Task: estimate the DFT (PBEsol) result for the (001) surface of KAuI4 (P21/c) (6.8 Å film).
Answer: surface energy 0.1 J/m2

Q: What does r2SCAN meta-GGA give for the (100) Rb₂NiAs₂ surface (Cmcm) (13.5 Å slab) (remark: doubtful: it includes the strain energy of another functional's geometry)?
A: The surface energy is 0.3 J/m2.

Task: estimate the PET-OMat-S (machine-learned potential) result for the (101) Zr₅Ti₄Ir₄ surface (I4/m) (11.9 Å slab).
Answer: surface energy 1.7 J/m2

Q: What does vdW-DF-cx give for the (112̄0) RbK₅P₂ surface (P3m1) (11.3 Å slab) (remark: doubtful: it includes the strain energy of another functional's geometry)?
A: The surface energy is 0.4 J/m2.

Task: estimate the r2SCAN meta-GGA result for the (100) NbNi₂Si₂ surface (I4/mmm) (3.6 Å slab).
Answer: surface energy 2.4 J/m2

Q: What does r2SCAN meta-GGA give for the (0001) surface of Ir2In3 (P-3m1) (11.0 Å film)?
A: The surface energy is 1.1 J/m2.

Q: What does r2SCAN+rVV10 give for the (100) surface of Ni3Si (I4/mmm) (8.7 Å film)?
A: The surface energy is 2.7 J/m2.

Task: estimate the optB88-vdW result for the (101̄0) PdSn surface (P6₃/mmc) (3.5 Å slab) (remark: doubtful: it includes the strain energy of another functional's geometry).
Answer: surface energy 1.0 J/m2

Task: estimate the HSE06 hybrid DFT result for the (100) CoNi₃ surface (Imm2) (6.1 Å slab) (remark: doubtful: it includes the strain energy of another functional's geometry).
Answer: surface energy 1.5 J/m2

Q: What does MACE-MPA-0 (machine-learned potential) give for the (010) surface of Sr2HfTe4 (Pbam) (13.1 Å film)?
A: The surface energy is 0.4 J/m2.

Task: estimate the BEEF-vdW result for the (001) strontium mononitride surface (C2/m) (19.9 Å slab) (remark: doubtful: it includes the strain energy of another functional's geometry).
Answer: surface energy 0.5 J/m2

Task: estimate the PET-OMat-S (machine-learned potential) result for the (112̄0) BaZnGa surface (P6₃/mmc) (10.9 Å slab).
Answer: surface energy 0.6 J/m2

Task: estimate the HSE06 hybrid DFT result for the (100) surface of Nb2S (C2/m) (20.4 Å film) (remark: doubtful: it includes the strain energy of another functional's geometry).
Answer: surface energy 1.1 J/m2

Q: What does r2SCAN meta-GGA give for the (110) surface of Sc2AsSb (P4/mmm) (16.9 Å film)?
A: The surface energy is 0.6 J/m2.

Q: What does r2SCAN+rVV10 give for the (010) surface of LiPoO2Br (P21/m) (4.1 Å film)?
A: The surface energy is 0.5 J/m2.

Q: What does DFT (PBEsol) give for the (001) ScNb₂O₆ surface (P2₁/c) (8.5 Å slab)?
A: The surface energy is 0.9 J/m2.

Q: What does r2SCAN meta-GGA give for the (101̄0) MgAu₄CuAl₂ surface (R3̄m) (6.4 Å slab) (remark: doubtful: the cells may differ in a second way, such as a distortion that only some of them made, so their differences needn't come from the stated change)?
A: The surface energy is 1.0 J/m2.

Task: estimate the WC result for the (001) MoNi₂ surface (Cmcm) (4.2 Å slab) (remark: doubtful: it includes the strain energy of another functional's geometry).
Answer: surface energy 2.5 J/m2

Q: What does WC give for the (101̄1) Mg₆PtAg₂ surface (P3̄m1) (11.0 Å slab) (remark: doubtful: it includes the strain energy of another functional's geometry)?
A: The surface energy is 1.1 J/m2.

Task: estimate the HISS+SOC result for the (010) Ba₂ZnAl₂ surface (Immm) (10.3 Å slab) (remark: doubtful: it includes the strain energy of another functional's geometry).
Answer: surface energy 0.7 J/m2

Q: What does HISS give for the (101̄0) Mg₃RuPd₂Sn₃ surface (P6̄2m) (13.1 Å slab) (remark: doubtful: it includes the strain energy of another functional's geometry)?
A: The surface energy is 1.1 J/m2.

Q: What does HSE06 hybrid DFT give for the (0001) IrZn₂Ge surface (P6₃/mmc) (16.4 Å slab) (remark: doubtful: it includes the strain energy of another functional's geometry)?
A: The surface energy is 1.1 J/m2.

Task: estimate the r2SCAN meta-GGA result for the (112̄0) MgYPt₂Si₂ surface (P3̄m1) (4.2 Å slab).
Answer: surface energy 1.4 J/m2

Q: What does HSE06 hybrid DFT give for the (110) MgTi₂Nb surface (P4/mmm) (4.7 Å slab) (remark: doubtful: it includes the strain energy of another functional's geometry)?
A: The surface energy is 1.6 J/m2.